compound, space group, functional, formation energy [eV/atom]
KReClF5, I4mm, SevenNet-0 (machine-learned potential), -2.17
Zn₂Pd₃O₈, "C2/m, No. 12", r2SCAN+rVV10, -0.87